HSE06 gives RuPt (Pm-3m) a density of states within about 0.2 eV of the Fermi level of 0.865 states/eV per atom and a mean Fermi velocity of 6.323 10⁵ m/s.

PBEsol predicts that Ta4WMoAg2 (Amm2) (on the lattice of Ta4WMoRu2) has a resistivity at 300 K of 43 μΩ cm.

r²SCAN+rVV10 gives WZrTe4 (R3m) a density of 7.751 g/cm³, a mean distance to the nearest neighbour of 2.817 Å, a lattice constant a of 3.729 Å, a lattice constant c of 41.91 Å and a mean distance from the Zr site to its 6 nearest neighbours of 2.875 Å.

r²SCAN+SOC gives Pt2Cu2AsPS4 (Cm) (at 4 GPa) a density of states within about 0.2 eV of the Fermi level of 0.036 states/eV per atom.

HSE06 predicts that CoPd7 (I4/mmm) has an energy of formation of -0.2 eV per atom.

LDA gives Cs2MgI2Cl2 (I4/mmm) (-2.25% uniaxial strain along [100]) a volume of 33 Å³ per atom.

TASK gives RbNa2P (Fm-3m) a mean electron mass of 0.25 electron masses.

r²SCAN gives AgGa2Ge (P4/mmm) (remark: doubtful: it relaxed to a cell whose proportions differ from the given one's by over 8%) a lowest optical phonon at the zone centre (negative if imaginary) of -46.45 cm⁻¹.

r²SCAN predicts that CaRhGa (P4/nmm) has a bulk modulus of 57 GPa.

r²SCAN+D3(BJ) predicts that MgHg2Zn2S5 (Imm2) has a theoretical smallest direct gap of 1.109 eV.

r²SCAN+rVV10 predicts that MnZnTe2 (P-4m2) has a volume of 28 Å³ per atom.

HSE12 gives Rb2LiScF6 (Fm-3m) (on the lattice of Rb2LiGaF6) a theoretical band gap of 10.2 eV.